Simulation summary

Y3Cu4Si2 (C2/m, No. 12), (110) face, 7.6 Å thick by HISS → electron work function 3.9 eV
Mg3Y3IrZn2 (P-62m, No. 189), (10-10) face, 12.3 Å thick by r²SCAN → electron work function 3.0 eV
Ti2Pt3 (Cmcm), (001) surface, 9.2 Å film by SG4 → electron work function 4.5 eV
Ta3WMo (C2/m, No. 12), (010) face, 6.8 Å thick by vdW-DF2 → electron work function 4.9 eV
LuNi, film with its surfaces parallel to the (010) planes, film thickness ~8 Å by r²SCAN → electron work function 3.7 eV
Nb8Ge (Fmmm, No. 69), (100) face, 9.2 Å thick by r²SCAN → electron work function 4.3 eV
Sr3Ca4Zn (P4/mmm), (110) surface, 5.5 Å film by HSE06 → electron work function 2.6 eV
Zr5S2 (C2/c), (001) surface, 12.7 Å film by HSE06 → electron work function 3.5 eV
Pt2ZnSi2 (C2/m, No. 12), (110) face, 16.5 Å thick by optB88-vdW → electron work function 5.0 eV
Co4Cu (I4/m, No. 87), (110) face, 11.7 Å thick by PBEsol → electron work function 4.5 eV
ScO (R-3m, No. 166), (11-20) face, 6.6 Å thick by r²SCAN → electron work function 2.6 eV
TaAl (I41/amd, No. 141), (101) face, 10.7 Å thick by HSE06 → electron work function 4.3 eV
Sc3Ir2Zn (P4/mmm, No. 123), (110) face, 4.5 Å thick by PBEsol → electron work function 3.6 eV
PtAg2 (P2/m, No. 10), (100) face, 13.8 Å thick by r²SCAN → electron work function 4.8 eV
CaMgGe (Pnma, No. 62), (100) face, 7.4 Å thick by PBEsol → electron work function 2.2 eV
YbIr (Pm-3m), (110) surface, 6.9 Å film by PBEsol → electron work function 3.9 eV
FeIr2 (P-3m1, No. 164), (11-20) face, 5.3 Å thick by PBEsol → electron work function 4.9 eV
SrPd4Si4 (I4/m, No. 87), (101) face, 8.0 Å thick by mBEEF → electron work function 4.6 eV
SrPd5Bi2 (Immm, No. 71), (001) face, 11.5 Å thick by PBEsol → electron work function 4.3 eV
VSn3S3Se5 (Pm, No. 6), ultrathin sheet, 1-layer-thick film by LDA (remark: doubtful) → electron work function 5.8 eV
VOF (P41212, No. 92), (100) face, 9.2 Å thick by PBEsol → electron work function 4.8 eV
Ca6Pd5Ag, film with its surfaces parallel to the (010) planes, ≈15-Å-thick layer, film plane {110} in the underlying cubic frame, outermost Ca exchanged for La by MS-PBEl → electron work function 2.6 eV
La4InTe3 (I4/mmm, No. 139), (100) face, 12.8 Å thick by BLYP → electron work function 2.5 eV
Hf2ZnSi, film with its surfaces parallel to the (010) planes, around 9 Å in thickness, indices relative to the ordered structure's axes, outermost Zn exchanged for Cd by HSE06 → electron work function 4.2 eV
Pt3Pd (P63/mmc, No. 194), (0001) face, 4.6 Å thick by v2-sregTM → electron work function 5.5 eV
Sr2AgGa (Amm2), (010) surface, 9.1 Å film by r²SCAN → electron work function 2.8 eV
Ir2Rh (P-3m1, No. 164), (0001) face, 13.2 Å thick by HISS (remark: doubtful) → electron work function 5.5 eV
Au5Ag4 (I4/mmm, No. 139), (100) face, 13.0 Å thick by r²SCAN+D4 → electron work function 4.6 eV
In2AsSb (P4/nmm, No. 129), (100) face, 8.5 Å thick by r²SCAN+D3(BJ) → electron work function 4.5 eV
V3Cu (Cmmm, No. 65), (010) face, 9.7 Å thick by rMS-RPBEl → electron work function 4.3 eV
Sn2Ge2S3Se5, point defect Al_{Ge} (next to 2 S and 4 Se) in a sheet, sublattice concentration 1/4 by HSE06 (remark: doubtful) → electron work function 6.7 eV
ZrTiN (C2/m, No. 12), (001) face, 9.9 Å thick by vdW-DF-C09 → electron work function 3.2 eV